First-principles data

## Y2Te3 (space group P21/m)
r²SCAN+rVV10 results
net magnetic moment: 0.00 μB/atom

## Be6CuMn2 (space group P-3m1)
DFT (PBEsol) results
remark: the magnetic order is undecided
net magnetic moment: 0.33 μB/atom

## YF3 (space group Pmmn)
r2SCAN meta-GGA results
net magnetic moment: 0.00 μB/atom

## Co2O2(SO4)·3H2O (space group Cc)
HSE06 hybrid DFT results
net magnetic moment: 0.00 μB/atom